First-principles data

Formula  Symmetry  Case  Method  Calculated lowest direct bandgap [eV]  lab value
(001)-oriented rock-salt tin monotelluride surface  -  thickness t = 9.4 Å  WC  0.220  bulk SnTe (Fm-3m): band gap 0.3 eV (0 K)
scandium(III) oxide  #164  -  PW91  3.913  Sc2O3 (Ia-3): band gap 6.0 eV (approximate)
InGaSe2  P-3m1  sheet, 4 layers  LDA  0.619  -
SiSSe  #156  -  PBE+D3(BJ)  1.443  -